Computed values

Calculations on tetragonal (P42/nmc) ZrO2 with Co on 6.25% of the cation sites and compensating vacancies on 3.12% of the O sites (stress-free, one quasi-random Zr30Co2O62 cell) with DFT (PBEsol) (remark: not checked against measurements) yield a mean electronic dielectric constant of 5.59.
Calculations on the reaction O-[C4H12NSi]* + Ta(NMe2)5 → O-Ta(NMe2)4* + [C4H12NSi]NMe2 (Ta(NMe2)5 = pentakis(dimethylamido)tantalum) at a full inhibitor layer of bis(dimethylamino)dimethylsilane (bound by SiMe2(NMe2)2 + H* → SiC4H12N* + C2H7N; 2.1 per nm²) on amorphous SiO2 surface with an OH density of 4.1 nm⁻² (1.45 nm² slab cell, gas phase at 10 Pa) with transition-state theory on optB88-vdW//r2SCAN+rVV10 (remark: not checked against measurements; a higher saddle may lie on the way; an unconfirmed saddle; one patch of a glass that a learned potential made; the slab has a lower form; with estimated vibrations) yield a log10 of the site-normalised net rate (s⁻¹) at 150 °C, parallel reactions not considered of -33.8, a log10 of the site-normalised net rate (s⁻¹) at 250 °C, parallel reactions not considered of -28.5 and a log10 of the site-normalised net rate (s⁻¹) at 350 °C, parallel reactions not considered of -24.9.
With HSE06 ΔSCF on r2SCAN+rVV10 geometries, we obtain for a Cl atom (bonded to Al; one of 3 alike) of intact adsorbed AlCl3 on dimerized Si(100) (2×1) with a monolayer of H, one on each dimer atom (adsorption density 0.85 nm⁻²) (remark: not checked against measurements) a chemical shift ΔEb of the chlorine 2p3/2 binding energy relative to chlorine bonded to aluminum in AlCl3 vapour of -2.54 eV.
With ωB97M-V//r2SCAN+rVV10, we obtain for the reaction O-H* + MoO2Cl2 → O-MoOCl2(OH)* on amorphous InGaZnO4 with 6.9 OH per nm² (1.16 nm² cell) (remark: not checked against measurements; one patch of a glass that a learned potential made; the slab has a lower form) a reaction energy before product desorption, relative to the separated reactants, with the surface annealed of -1.62 eV.